Computed values

Compound  Symmetry  Method  Remark  Result
Pt-Cu-Zn compound Pt4CuZn3  I4/mmm  PET-OMat-S (machine-learned potential)  -  formation energy -0.48 eV per atom
Cs2ZnSi (cesium zinc silicide)  Cmcm  r2SCAN  -  formation energy -0.09 eV per atom
Sc5Pt4Hg  P4/mmm  MS-PBEl  doubtful: it includes the strain energy of another functional's geometry  formation energy -1.13 eV per atom
AuCoS2  P2/c  PBEsol+DMFT  -  calculated band-gap energy 0.00 eV
LiZnSeH  R-3m  PET-OMAD-S (machine-learned potential)  without LO-TO splitting  top zone-centre optical mode 1649 cm^-1
Ti2CN  P3m1  PBEsol  -  formation energy -1.22 eV per atom
Co-Pt-Cu compound Co5PtCu  I4mm  SevenNet-0 (machine-learned potential)  -  volume per atom 11.8 Å³ per atom
Ba-Sr-Ag-Bi compound BaSrAgBi  F-43m  AM05  -  lowest optical phonon frequency at Γ (imaginary shown as negative) 59.23 cm^-1
Ga2CS  P-4m2  PBEsol  -  volume per atom 15.6 Å³ per atom
NbRuSi (niobium ruthenium silicide)  Pnma  BEEF-vdW  -  density of states within about 0.4 eV of the Fermi energy 0.707 states/eV per atom
Mn5Pt4Au  P4/mmm  r²SCAN+rVV10  not the ground state  density of states within about 0.2 eV of the Fermi energy 0.299 states/eV per atom; largest local magnetic moment (spin contribution) 4.185 μB
NbWMoSe6 (niobium tungsten molybdenum selenide)  Cm  r²SCAN+D3(BJ)  -  formation energy -0.78 eV per atom